Formula  Space group  Method  Result
ordered Cs$_{1.5}$Na$_{0.5}$BeCl$_{4}$  #164  r²SCAN+rVV10 shifted to the HSE06 gap  direct-transition absorption onset at α = 1 × 10⁴ cm⁻¹ 7.08 eV; calculated absorption threshold measured from the band-gap energy 0.20 eV; direct-transition absorption onset at α = 10 × 10⁴ cm⁻¹ 7.84 eV; direct contribution to the absorption coefficient at 589 nm 0.00 per μm; maximum theoretical PV efficiency for a 0.5-micrometer-thick absorber (direct absorption only) 0.0 %
LaPrGeCl$_{2}$  #156  r²SCAN+rVV10  electron effective mass m* 0.34 m_e
GeOSe  #14  r²SCAN+rVV10  B/G ratio 1.46; longitudinal sound velocity 3.00 km/s; transverse elastic wave velocity v$_{t}$ 1.79 km/s; v$_{m}$ 1.98 km/s; T$_{D}$ 212 K; lower limit of lattice thermal conductivity 0.47 W/mK
Ca$_{7}$TiN$_{6}$  #72  r2SCAN  bulk modulus B 91 GPa